[r2SCAN] Sr2Fe3O3Se2 [Pbam]: ⟨V_Bader⟩(Sr) = 16.4 Å^3, ⟨V_Bader⟩(Fe) = 10.7 Å^3, ⟨V_Bader⟩(O) = 13.0 Å^3, ⟨V_Bader⟩(Se) = 27.1 Å^3
[r2SCAN] Nb2Rh9Pd [P4/mmm]: per-atom electron population of the occupied Nb(4d) states = 4.0, occupied Nb 4d band center relative to the Fermi level = -3.26 eV, per-atom electron population of the occupied Rh(4d) states = 8.2, occupied Rh 4d band center relative to the Fermi level = -2.92 eV, per-atom electron population of the occupied Pd(4d) states = 9.2, occupied Pd 4d band center relative to the Fermi level = -3.15 eV
[HSE06] OsTb₃O₇ [Cmcm, No. 63] (remark: 4f levels left out): calculated smallest direct band-gap energy E_g,dir = 2.56 eV
[r2SCAN] CuCo₅Sc₆ [Immm, No. 71]: EFG V_zz (Cu) = 0.20 ×10²¹ V/m², Cu quadrupolar asymmetry parameter η_Q = 0.53, size of the Cu NMR quadrupolar coupling C_Q = 1.06 MHz, highest zero-field quadrupole resonance frequency of the Cu nuclei = 0.557 MHz
[HSE06] barium cuprate [P4/mmm, No. 123]: density of states effective mass of holes = 4.2 m0, valence band effective density of states N_v at room temperature = 2.2e+20 cm^-3
[r2SCAN] RuBaPoO₆ [P312, No. 149]: average electron effective mass = 5.20 m0
[r2SCAN+rVV10 shifted to the HSE06 gap] U₂LaRb₃Se₆ [C2/m, No. 12]: static index of refraction (electronic only) = 2.59, ion-clamped dielectric constant = 6.72, RI at 589 nm = 1.88, birefringence Δn at long wavelengths = 0.565, 589 nm birefringence = 0.515, E_onset (direct absorption, α = 1/μm) = 1.05 eV
[r2SCAN] AlFe₂CrC [P4/mmm, No. 123]: per-atom electron population of the occupied Cr(3d) states = 5.3, occupied Cr 3d band center relative to the Fermi level = -2.24 eV, per-atom electron population of the occupied Fe(3d) states = 6.6, occupied Fe 3d band center relative to the Fermi level = -2.87 eV, per-atom electron population of the occupied Al(3p) states = 2.4, occupied Al 3p band center relative to the Fermi level = -3.59 eV
[r2SCAN+rVV10 shifted to the HSE06 gap] BiBaS₂F [P4/nmm, No. 129]: static index of refraction (electronic only) = 3.11, ion-clamped dielectric constant = 9.68, RI at 589 nm = 3.91, birefringence Δn at long wavelengths = 0.818, 589 nm birefringence = 1.458, E_onset (direct absorption, α = 1/μm) = 1.33 eV
[r2SCAN] Au₃Pd₄Y [Pmma, No. 51]: volume per atom = 17 Å³ per atom
[r2SCAN] La4Sc [I4/mmm]: CIELAB lightness = 85, CIELAB red-green coordinate a* = 1, CIELAB b* (+ yellow, − blue) = -2, C* value in CIELAB color space = 2
[r2SCAN] In₃MgCa [I4̄m2, No. 119]: ⟨V_Bader⟩(Ca) = 17.2 Å^3, ⟨V_Bader⟩(Mg) = 8.3 Å^3, ⟨V_Bader⟩(In) = 36.0 Å^3